With r2SCAN, we obtain for a Zn atom (bonded to 5 O; to 6 O without the defect; 2.48 Å from the defect) at interstitial H (charge -1; as H on metal; nearest metals In at 1.9 Å, Zn at 1.9 Å, Zn at 2.5 Å, In at 3.2 Å and In at 3.3 Å) in amorphous InGaZnO₄ cooled from the melt at 3 K/ps (remark: such values missed their lab check; a learned potential made the glass; usually not the lowest form at this charge; includes a lasting rearrangement of the glass; the sign means little, as η is near 1) a quadrupole coupling C_Q of ⁶⁷Zn of 21.1 MHz and a field-gradient asymmetry η of 0.98.
Calculations on the complex formed by a Ca dopant on a Ga site and a Li dopant on a Ga site in wurtzite GaN in P6₃mc (charge -2, Cs symmetry, local vibrational mode: the 2nd highest of 5 found about its light atoms, mainly a stretch of N-Li, in a phonon gap) with r2SCAN (remark: the defect has a further local mode, which wasn't calculated; further local modes may be missing) yield a share of the mode's kinetic energy (on an N 2.04 Å from the defect's Li) of 0.44, a share of the mode's kinetic energy (on the defect's Li) of 0.39, a share of the mode's kinetic energy (on a nearby Ca) of 0.04 and an angle of the motion from the c axis (for the defect's Li) of 9 degrees.
With r2SCAN+rVV10//rev-vdW-DF2, we obtain for cyclo[C(CH)CHCHCHCH]* + * → cyclo[C(C)CHCHCHCH]* + H* over Ir(211) (remark: not checked against measurements) a reaction energy (each species adsorbed separately) of -0.62 eV.
With r2SCAN+rVV10, we obtain for RuCp2 adsorbed on hydroxylated anatase TiO2(001), with 4.7 terminal OH per nm² (undissociated, 0.78 molecules/nm²) (remark: the real surface's reconstruction is left out) a deformation energy of the surface of 0.06 eV, a deformation energy of the adsorbate of 0.03 eV, an interaction energy of the deformed adsorbate and surface of -0.87 eV and a nonlocal dispersion term of the adsorption energy of -0.39 eV.
With PBEsol, we obtain for wurtzite GaN with Er on 33.3% of the cation sites (stress-free, one quasi-random Ga32Er16N48 cell, lowest unconstrained path found for polarization reversal in 48 formula units) (remark: not checked against measurements) a switching barrier of 60.8 meV per formula unit.
With r2SCAN+rVV10, we obtain for the reaction Si2H6(g) → Si2H5* + H* (dissociative adsorption) at the two atoms of one dimer (bare Si and bare Si) on clean Si₀.₇₅Ge₀.₂₅(001)-(2×1) with a_in-plane = a_Si (ε = −1.0%) (A = 2.36 nm² per surface cell) (remark: one random arrangement of the alloy) a length of the new Si-Si bond in the product of 2.34 Å and a length of the new H-Si bond in the product of 1.49 Å.
With PBEsol ΔSCF on r2SCAN+rVV10 geometries, we obtain for an O atom (in CH3O; bonded to C, and to 3 Mo of the surface) of the adsorbed product of the step MeOH → OMe* + H* (MeOH dissociates at a bond to H) on Mo(110) with half a monolayer of O adsorbed at three-fold hollows in a (2×1) pattern (adsorbate coverage of 0.89 per nm²) (remark: not checked against measurements; the product may have lower forms) a core-level O 1s binding-energy shift (relative to O bonded to H and C in gaseous MeOH, after adding the adsorbate-free surface's work function) of -1.83 eV.
With HSE06-D3(BJ)//r2SCAN+rVV10, we obtain for butylphosphonic acid adsorbed on amorphous HfO2 with 6.7 OH per nm² (1.19 nm² cell) (remark: not checked against measurements; one patch of a glass that a learned potential made) a molecular adsorption energy (negative if bound) of -2.32 eV.
Calculations on sulfur adsorbed on Cu(100) at a coverage of 0.25 monolayer with PBEsol (remark: the added element's arrangement is assumed) yield a work function of 5.19 eV.
Calculations on an In atom (bonded to 6 O; to 7 O without the defect; 2.49 Å from the defect) at interstitial H (charge +1; as a hydroxyl; nearest metals Ga at 2.4 Å, In at 2.5 Å, Ga at 2.5 Å, In at 2.5 Å and In at 2.6 Å) in non-crystalline In-Ga oxide of metal composition In:Ga = 3:1 with HSE06 on r2SCAN geometries (remark: such values missed their lab check, which had only other elements; a learned potential made the glass; the structure isn't a minimum in HSE06) yield a quadrupole coupling C_Q of ¹¹⁵In of -249 MHz.
With r2SCAN-D4//ωB97X-D3(BJ), we obtain for the gas-phase dissociative ionization e⁻ + WFCl4 → WFCl3 + Cl⁺ + 2 e⁻ (remark: not checked against measurements) a thermochemical threshold energy at 0 K of 16.30 eV.
Calculations on an isolated pair of neutral Ne and Ge atoms (lowest electronic state found, spin-unrestricted) with scalar-relativistic r2SCAN yield a net number of unpaired spins (1.6 Å apart) of 2, a net number of unpaired spins (1.8 Å apart) of 2, a net number of unpaired spins (2 Å apart) of 2, a net number of unpaired spins (2.2 Å apart) of 2, a net number of unpaired spins (2.4 Å apart) of 2 and a net number of unpaired spins (2.6 Å apart) of 2.